Computed values

monoclinic MgIn2Se2Te2 in C2 by PBEsol → formation energy -0.6 eV/atom